Simulation summary

r2SCAN meta-GGA run on Co4MnTaTi2 [P4/mmm, tetragonal] finished: magnetic moment per atom = 0.96 μ_B/atom
r2SCAN meta-GGA run on HHf7Hg2 [I4/mmm, tetragonal] finished: magnetic moment per atom = 0.00 μ_B/atom
r²SCAN+rVV10 run on CuRuScTe [F-43m, cubic] finished: magnetic moment per atom = 0.00 μ_B/atom
r²SCAN+U+rVV10 run on Cu13O7 [C2/m, monoclinic] (remark: the magnetic order is undecided) finished: magnetic moment per atom = 0.05 μ_B/atom
r2SCAN meta-GGA run on tetragonal zinc diphosphide finished: magnetic moment per atom = 0.00 μ_B/atom
r2SCAN meta-GGA run on YThBeAl2Si3 [P63mc] finished: magnetic moment per atom = 0.00 μ_B/atom
r2SCAN meta-GGA run on Ir2MnSi [I4/mmm, tetragonal] finished: magnetic moment per atom = 0.00 μ_B/atom
r2SCAN meta-GGA run on NbNi3 [P63/mmc] finished: magnetic moment per atom = 0.00 μ_B/atom
r2SCAN meta-GGA run on GeTiY [P4/nmm, tetragonal] finished: magnetic moment per atom = 0.16 μ_B/atom
r²SCAN+rVV10 run on monoclinic indium orthovanadate [C2/m, monoclinic] finished: magnetic moment per atom = 0.00 μ_B/atom
r2SCAN meta-GGA run on Ru3IrB4 [P-6m2] finished: magnetic moment per atom = 0.00 μ_B/atom
DFT (PBEsol) run on B8HfHo2Sc [P6/mmm, hexagonal] (remark: 4f moments left out) finished: magnetic moment per atom = 0.00 μ_B/atom